Simulation summary

trigonal Cu2CoAl (space group P-3m1, #164) / r²SCAN / density of states within about 0.4 eV of the Fermi level: 0.458 states/eV per atom / largest spin moment on one atom: 1.988 μB
tetragonal K3BiNb2O9 (space group P4mm, #99) / rSCAN / density of states within about 0.4 eV of the Fermi level: 0.129 states/eV per atom
orthorhombic MgAl3B8 (space group Pmmm, #47), biaxial ε_∥ = +2.4%, (001) plane / GGA-PBE / density of states within about 0.4 eV of the Fermi level: 0.120 states/eV per atom / energy relative to the unstrained cell: 13.79 meV/atom / mean in-plane stress, positive in tension: 10.03 GPa
tetragonal MoAl2 (space group I41/amd, #141), at a pressure of 4 GPa / GGA-PBE (remark: doubtful: the average over energy may be far from the value at the Fermi level itself, and can even change the other way) / density of states within about 0.4 eV of the Fermi level: 0.765 states/eV per atom
tetragonal InCuO (space group P-42m, #111) / PW91 / density of states within about 0.4 eV of the Fermi level: 0.410 states/eV per atom
Ni (nickel), ferromagnetic / GGA-PBE (remark: doubtful: the average over energy may be far from the value at the Fermi level itself, and can even change the other way) / density of states within about 0.4 eV of the Fermi level: 1.550 states/eV per atom / spin polarisation near the Fermi level: -68.44 %
CaCo2Zn9 (space group P6/mmm), -3.6% biaxial strain in the (0001) plane, other dimensions held / GGA-PBEsol (remark: doubtful: the average over energy may be far from the value at the Fermi level itself, and can even change the other way) / density of states within about 0.4 eV of the Fermi level: 0.495 states/eV per atom
Ge5C7 (space group Cm), -1.5% biaxial strain in the (010) plane / GGA-PBEsol / density of states within about 0.4 eV of the Fermi level: 0.160 states/eV per atom / energy relative to the unstrained cell: 2.516 meV/atom / mean in-plane stress, positive in tension: -2.173 GPa